Simulation summary

DD-PBE0 on HSE06 geometries gives Zn on Si's site next to Zn on Si's site in diamond cubic Si (Fd-3m) (charge +1, spin 1/2, about C2h symmetry, nucleus: Si with 3 Si at 2.34 to 2.36 Å and 1 Zn at 2.37 Å, with the most spin, mean of 2 alike) (remark: probably depends on the cell's size; sensitive to the k-mesh; the isotropic part lacks core polarization) an isotropic ²⁹Si hyperfine coupling a of -26.2 MHz and an axial ²⁹Si hyperfine coupling b (A∥ = a + 2b) of -13.0 MHz.